Compound & Case & Functional & Remark & Thermodynamic charge-state transition energy (-1/-2) measured from the valence band top of 4H-SiC [eV] & -1/-2 defect level measured down from the conduction-band bottom of 4H-SiC [eV] & (-1/-2) charge transition level above the VBM of amorphous SiO2 [eV] & E_C − E_t (-1/-2, a-SiO2) [eV] \\
\hline
interstitial C atom close to the interface between SiO2 and 4H-SiC(1-100) & 1.1 Å into the amorphous SiO2 from interface 1, bonded to 1 C + 1 O at charge +2, bonded to 1 O + 2 Si at charge -2 & HSE06 & one site in one model; one charge is only metastable; includes a wider rearrangement of the stack; the defect moves or rebonds away from this site; this method missed its lab check & 3.49 & -0.36 & 5.67 & 1.80 \\